First-principles data

Within HSE06, Ta_Hf in o-hafnium(IV) oxide (space group Pca2_1) is found to have a metastable (−/2−) double acceptor level above the valence band of 5.41 eV and a metastable (−/2−) double acceptor level below the conduction band of 0.68 eV. Within HSE06, Cl on O's site next to La on Zr's site in monoclinic ZrO2 (space group P21/c) is found to have a metastable (+/0) donor level above the valence band of 0.64 eV and a metastable (+/0) donor level below the conduction band of 4.56 eV.